Calculated properties

Calculations on Hf2Nb2C3N (R3m, rhombohedral) with GGA-PBEsol yield a D(E) averaged from about 0.2 eV below to about 0.2 eV above E_F of 0.340 states/eV per atom.
Calculations on MoVN2 (Pmm2, orthorhombic) with LDA yield a D(E) averaged from about 0.2 eV below to about 0.2 eV above E_F of 0.474 states/eV per atom and a mean magnitude of the group velocity on the Fermi surface of 3.775 10⁵ m/s.
With GGA-PBEsol, we obtain for AgCuSn (I4mm) (at 8 GPa) a D(E) averaged from about 0.2 eV below to about 0.2 eV above E_F of 0.253 states/eV per atom and a mean magnitude of the group velocity on the Fermi surface of 10.83 10⁵ m/s.
Calculations on FeCo3 (Pmm2, orthorhombic) (+1% biaxial (001) strain at constant perpendicular cell length) with TPSS yield a D(E) averaged from about 0.2 eV below to about 0.2 eV above E_F of 1.089 states/eV per atom, a mean magnitude of the group velocity on the Fermi surface of 2.314 10⁵ m/s, a spin polarization near E_F of -69.90 % and a highest spin moment of any atom of 2.469 μ_B.
Calculations on Pd with vdW-DF2 yield a D(E) averaged from about 0.2 eV below to about 0.2 eV above E_F of 2.431 states/eV per atom, a mean magnitude of the group velocity on the Fermi surface of 2.375 10⁵ m/s, a VRH shear modulus G of 25.13 GPa, a Young's modulus E in the Hill approximation of 70.22 GPa, a C11 of 127.5 GPa and a C12 of 107.0 GPa. Experiment gives it a shear modulus of 43 GPa (polycrystal, coarse-grained, fully dense), a Young's modulus of 121 GPa, a C11 of 227.1 GPa (single crystal, 300 K) and a C12 of 176 GPa (cubic, single crystal).
With GGA-PBEsol, we obtain for RuNbN2 (P4/mmm) (at 6 GPa) a D(E) averaged from about 0.2 eV below to about 0.2 eV above E_F of 0.532 states/eV per atom and a mean magnitude of the group velocity on the Fermi surface of 4.040 10⁵ m/s.
Calculations on Pb2BiNbO6 (P4/mmm, tetragonal) with GGA-PBEsol yield a D(E) averaged from about 0.2 eV below to about 0.2 eV above E_F of 0.176 states/eV per atom.
Calculations on WCo2Al (P4/mmm, tetragonal) (in the unit cell of NbCo2Al) with GGA-PBE yield a D(E) averaged from about 0.2 eV below to about 0.2 eV above E_F of 0.591 states/eV per atom and a mean magnitude of the group velocity on the Fermi surface of 3.453 10⁵ m/s.
Calculations on VGe3 (Pm-3n, cubic) (under uniaxial strain of +0.75% in the [111] direction) with GGA-PBEsol yield a D(E) averaged from about 0.2 eV below to about 0.2 eV above E_F of 0.551 states/eV per atom, a highest spin moment of any atom of 1.303 μ_B, an E_strain of -0.065 meV per atom and a uniaxial normal stress (compression negative) of -0.087 GPa.
With BLYP, we obtain for ZrNb2N3 (Immm, orthorhombic) ((100) biaxial strain, ε = +2.4%) a D(E) averaged from about 0.2 eV below to about 0.2 eV above E_F of 0.408 states/eV per atom, an E_strain of 20.31 meV per atom and an average of the two in-plane principal stresses (tension taken as positive) of 11.04 GPa.
Calculations on HfNbTi2Si4 (Pmmm, orthorhombic) (at 2.5 GPa) with WC yield a D(E) averaged from about 0.2 eV below to about 0.2 eV above E_F of 0.570 states/eV per atom.
Calculations on Ni3Cu5 (P2/m, monoclinic) ((010) biaxial strain, ε = -1.5%) with revPBE (remark: doubtful) yield a D(E) averaged from about 0.2 eV below to about 0.2 eV above E_F of 0.899 states/eV per atom.